compound, symmetry, case, functional, remark, result
bixbyite In2O3, Ia-3, "Al on In's site, in its lowest form at each charge", DFT-HSE06, not checked against measurements, "relaxation volume in charge state 0 -11.8 Å3; biaxial strain coefficient of the formation energy, (001) plane, tensile strain positive, charge state q = 0 129 meV/%; strain derivative of the defect formation energy for uniaxial stress along [110] (tensile strain positive), charge state 0, minimum over defect orientations 33 meV/%; strain derivative of the defect formation energy for uniaxial stress along [110] (tensile strain positive), charge state 0, maximum over defect orientations 54 meV/%"
GaP, -, "H-Mg pair (H_i–Mg_Ga), most favourable atomic arrangement for each defect charge", DD-r2SCAN, not checked against measurements, "relaxation volume in charge state 0 15.3 Å3; biaxial strain coefficient of the formation energy, (001) plane, tensile strain positive, charge state q = 0 -99 meV/%; strain derivative of the defect formation energy for uniaxial stress along [110] (tensile strain positive), charge state 0, minimum over defect orientations -51 meV/%; strain derivative of the defect formation energy for uniaxial stress along [110] (tensile strain positive), charge state 0, maximum over defect orientations -46 meV/%"
α-Al2O3, R-3c, "interstitial P, in the lowest form on its migration path", DFT-PBEsol, a rival form or path lies close; not checked against measurements, "Ω_rel for q = -1 with EF at the valence-band maximum 23.7 Å3; ΔV_rel (q = -1, EF = EC) 15.5 Å3"
monoclinic Ga2O3, -, "H-N pair (H_i–N_O), most favourable atomic arrangement for each defect charge", DFT-r2SCAN, the pair may not be bound; not checked against measurements, "Ω_rel for q = +2 with EF at the valence-band maximum 5.8 Å3; ΔV_rel (q = +2, EF = EC) 20.3 Å3; sensitivity of the defect formation energy to biaxial tensile strain in the (001) plane, charge state +2, electron chemical potential at the VBM -234 meV/%; rate of change of formation energy with axial tensile strain, stress applied along [100] only, charge +2, electron chemical potential at the valence band maximum -113 meV/%"